DFT results

| formula | symmetry | method | remark | E_mix (ref. MoAlGe and MoAlSi, both P3212) [meV/atom] |
|---|---|---|---|---|
| Al3Mo3SiGe2 | C2 | LDA | doubtful: it includes the strain energy of another functional's geometry | 2.243 |